First-principles data

Task: estimate the r²SCAN result for the O–vacancy complex (O<sub>i</sub>–V<sub>Al</sub>) in AuAl (P2<sub>1</sub>/m) (Al vacancy at Wyckoff 2e, nearest Au neighbor at 2.61 Å, β = 92°) (remark: only metastable, as the same atoms are lower as a pair).
Answer: relaxation volume (240-site supercell) 4.6 Å³, distance from the defect atom to the nearest Al atom 1.75 Å, distance from the O defect atom to the center of the vacant site 1.59 Å and Bader charge of the O defect atom -1.59 e

Task: estimate the rev-vdW-DF2 result for the band of the antisymmetric C-H stretch of CH2 bonded to C and Ir (one mode per cell) at the reacting site after the step ZnEt* → Zn* + Et* (earlier: ZnEt2 dissociates at its bond to Et) on bare iridium (111) substrate (simulation cell of 1.0 nm²) (remark: not checked against measurements; the product may have lower forms).
Answer: infrared intensity (per cell, field normal to the surface) 0.0 km/mol

Task: estimate the binary-encounter-Bethe (BEB) theory on G0W0 levels//ωB97X-D3(BJ) result for gaseous SnMe3(GeH3) (name: (germyl)trimethyltin) (remark: not checked against measurements).
Answer: total electron-impact ionization cross section at 10 eV 0.125 Å², total electron-impact ionization cross section at 12 eV 1.09 Å², total electron-impact ionization cross section at 15 eV 3.61 Å², total electron-impact ionization cross section at 20 eV 8.55 Å², total electron-impact ionization cross section at 30 eV 14.8 Å² and total electron-impact ionization cross section at 50 eV 18.9 Å²

Q: What does r2SCAN ΔSCF on r2SCAN+rVV10 geometries give for a surface O atom (bonded to H and 2 Ga; level with the adsorbate-free surface's top heavy atom) beside the adsorbed product of the step H2O → OH* + H* (H2O dissociates at a bond to H) on clean (010) surface of β-Ga<sub>2</sub>O<sub>3</sub> (areal coverage of 0.73 per square nanometer) (remark: its lab check passed, but had no case like this; the surface is metastable, as it has a lower form; the product may have lower forms)?
A: The core-level O 1s binding energy (from the vacuum level of the adsorbate-free surface, calibrated to one measured line) is 538.63 eV, the core-level O 1s binding-energy shift (relative to the substrate's own line) is 2.29 eV, the initial-state part of the O 1s shift (relative to the substrate's own line) is 1.40 eV and the final-state (screening) part of the O 1s shift (relative to the substrate's own line) is 0.89 eV.

Task: estimate the rev-vdW-DF2 result for the reaction Ta(N(CH3)2)5(NH)* → Ta(HN(CH3)2)(N(CH3)2)4N* on N-terminated ε-TaN(10-11) (remark: this method missed its lab check; only an estimate, as no saddle converged).
Answer: activation barrier from the adsorbed reactant 1.22 eV

Task: estimate the HSE06 result for m-phase HfO<sub>2</sub> (P21/c) containing scandium at 6.25% and molybdenum at 3.12% of all cations (relaxed lattice parameters and positions (zero stress), one Hf<sub>29</sub>Sc<sub>2</sub>MoO<sub>64</sub> SQS, no configurational averaging).
Answer: mean static permittivity (at fixed strain) 17.8, lowest principal static permittivity (at fixed strain) 14.6, middle principal static permittivity (at fixed strain) 18.3 and highest principal static permittivity (at fixed strain) 20.5

Q: What does RPBE//rev-vdW-DF2 give for SiH<sub>2</sub>I<sub>2</sub>_ad on the NiSi(111) facet terminated by both Ni and Si and already bearing CH<sub>2</sub>CHCH<sub>2</sub> at a surface density of 1.7 nm⁻² (A = 1.16 nm²) (remark: the same calculation in rev-vdW-DF2 missed its lab check on clean surfaces; an adsorbed state may be short-lived; it may split as it lands; it binds differently on the clean surface)?
A: The change in adsorption energy from the clean surface (positive if weaker) is 0.10 eV.

Task: estimate the r²SCAN result for Au at an interstitial site in rhombohedral BaTiO<sub>3</sub>.
Answer: distance from the Au atom to its nearest neighbour, O (charge +3) 1.99 Å and distance from the Au atom to its nearest neighbour, O (charge +1) 1.94 Å

Task: estimate the LAK on r2SCAN geometries result for an O atom (bonded to 4 In at 2.07 to 2.28 Å) (the higher in coupling of 2 such) in amorphous In<sub>2</sub>O<sub>3</sub> (a-In<sub>2</sub>O<sub>3</sub>) (no defects, quench #6) (remark: such values missed their lab check; a learned potential made the glass).
Answer: quadrupole coupling C_Q of ¹⁷O 2.01 MHz

Q: What does RPBE on r2SCAN geometries give for diffusion of interstitial In in Ti<sub>2</sub>N (P4<sub>2</sub>/mnm) (remark: not checked against measurements; a lower, disordered structure isn't counted)?
A: The migration barrier (along [001]) is 0.27 eV, the migration barrier (in all three dimensions) is 1.87 eV and the solution energy at the highest saddle (against bulk In) is 6.94 eV.

Q: What does r2SCAN+SOC + a Boltzmann size-effect model give for LuAlSi (Cmcm) (orientation-averaged, single crystal, diffuse surface scattering (p = 0)) (remark: not checked against measurements; its bulk resistivity comes from a calculation that missed its lab check)?
A: The thin-film resistivity at 295 K (5 nm thick) is 38.2 μΩ cm, the thin-film resistivity at 295 K (10 nm thick) is 27.9 μΩ cm, the thin-film resistivity at 295 K (20 nm thick) is 22.3 μΩ cm and the thin-film resistivity at 295 K (50 nm thick) is 18.9 μΩ cm.

Q: What does HSE06 give for a Gd-for-Ta substitution in LiNbO3-type LiTaO<sub>3</sub> (remark: the host's gap is unsure; 4f levels left out)?
A: The transition level above valence band (+3/+2) is 0.90 eV, the transition level below conduction band (+3/+2) is 4.53 eV, the transition level above valence band (+2/-2) is 1.36 eV and the transition level below conduction band (+2/-2) is 4.07 eV.

Q: What does r2SCAN-D4//ωB97X-D3(BJ) give for the gas-phase protolysis RuCl2(CO)3 + N2H4 → Ru(NH2NH)Cl(CO)3 + HCl (remark: the same calculation in ωB97M-V missed its lab check on activation energies)?
A: The transition-state enthalpy at 298 K (relative to the separated reactants, singlet path, step 2 of 2) is -55.1 kJ/mol.

Q: What does r2SCAN+rVV10 give for the Rh(111) surface carrying 24.1 adsorbed hydrogen atoms per nm², with no termination before adsorption (cell area 0.75 nm²) (remark: a rebuilt layer, which a real surface needn't reach; r2SCAN+rVV10's magnetism here may be an artefact)?
A: The mean Bader charge (added H bonded to 3 Rh) is -0.14 e and the mean H-Rh bond length (added H bonded to 3 Rh) is 1.820 Å.

Task: estimate the ωB97M-V/SMD//B3LYP-D4 with 12 explicit outer waters result for the acid dissociation equilibrium [Co(C<sub>3</sub>H<sub>4</sub>N<sub>2</sub>)(H<sub>2</sub>O)<sub>5</sub>]³⁺ ⇌ [Co(C<sub>3</sub>H<sub>4</sub>N<sub>2</sub>)(OH)(H<sub>2</sub>O)<sub>4</sub>]²⁺ + H⁺ in water (ligand, in any protonation state: imidazole) (remark: this method missed its lab check; the method's mean absolute error on like measurements is 1.6 log units; a species may have a lower form).
Answer: pKa at 25 °C 4.0 and standard Gibbs energy of reaction at 25 °C 23.1 kJ/mol

Task: estimate the r2SCAN+rVV10 result for the band of the rock of CH3 bonded to C (mixed with the rock of CH2 bonded to C and N; the lower in wavenumber of 2 such; 2 modes per cell) at the reacting site after the step N-H* + Hf(NEtMe)4 → N-Hf(NEtMe)3* + HNEtMe on (0001) surface of β-Si<sub>3</sub>N<sub>4</sub> bearing 6.0 NH<sub>2</sub> and 6.0 NH per square nanometer (simulation cell of 1.5 nm²) (remark: the product may have lower forms).
Answer: share of the named motion in the band 44 %